Ba2ZrTiO6 (P4mm), Bi substituting for Zr, 1 in 4 | vdW-DF (remark: doubtful) | net spin moment of the cell: 0.326 μB | largest spin moment on one atom: 0.062 μB
orthorhombic MgGeN₂, substitutional manganese impurity at the magnesium site (Mn_{Mg}), 1/8 substitution | r2SCAN meta-GGA | net spin moment of the cell: 5 μB | largest spin moment on one atom: 4.130 μB